Computed values

[r2SCAN+rVV10] a CuInP2S6-type monolayer of CuScP2Se6, lowest form kept from a search in a 1×2 cell, on the polar form's lattice, space group P1 (remark: not checked against measurements; only roughly relaxed, and may have returned to the polar or another known form): total energy minus that of the polar form = -65 meV per 10-atom cell, unsigned electrostatic potential step across it = 0.16 V, separation of the two outermost atomic planes = 3.89 Å